First-principles data

formula & symmetry & method & largest paramagnetic-state d-shell local moment at long times [Bohr magnetons] & largest instantaneous d-shell magnetic moment [Bohr magnetons] \\
\hline
C$_{4}$H$_{16}$Cl$_{4}$FeN$_{2}$ & P2$_{1}$/c, monoclinic & PBEsol+DMFT & 3.858 & 3.877 \\